C on Ga's site with added H near the interface of Al2O3 on GaN(0001), 1.3 Å deep in GaN, interface 1, Ga-face (0001) GaN/Al2O3 by HISS (remark: one site in one model; a metastable level in HSE06; the passivant doesn't stay bonded at the defect; the same calculation in HSE06 missed its lab check) -> thermodynamic charge transition level ε(+1/0) referenced to the GaN valence band maximum 1.54 eV
monoclinic ZrO2 (P21/c), Tc on Zr's site, charge -3, spin 1, about C1 symmetry, nucleus: O with 3 Zr at 2.06 to 2.16 Å, 2.96 Å from the atom with the most spin by PBEsol on HSE06 geometries (remark: this charge is never the stable one; the ground state is unsure) -> ¹⁷O hyperfine coupling (A_xx + A_yy + A_zz)/3 -13.1 MHz, ¹⁷O anisotropic hfi parameter (A∥ − a)/2 -2.26 MHz, ¹⁷O quadrupolar coupling constant C_Q -0.60 MHz, net unpaired spin inside the atomic Voronoi polyhedron 0.043 electrons
amorphous InGaZnO4 with 6.9 OH per nm², band of the O-H stretch of weakly hydrogen-bonded OH bonded to In and Zn (one mode per cell) at the reacting site after the step O-H* + O-SiH2(NEt2)* → (O)2SiH2* + HNEt2 (earlier: SiH2(NEt2)2 binds at O-H and loses NEt2 as HNEt2), 1.2 nm² cell by rev-vdW-DF2 (remark: such values missed their lab check in r2SCAN+rVV10; one small patch, and a learned potential made the glass; the product may have lower forms) -> harmonic vibrational wavenumber ν̃ 3532 cm⁻¹
hafnia (HfO2) (Pca21, no. 29), Sr–Sr complex (Sr(Hf)–Sr(Hf)), charge 0, spin 1, about C1 symmetry, nucleus: O with 1 O at 2.07 Å, 2 Hf at 2.10 to 2.11 Å and 1 Sr at 2.32 Å, with the most spin by HSE06 (remark: the electron may be partly the host's own) -> spin-up minus spin-down p occupation in the atom's PAW sphere 0.526 electrons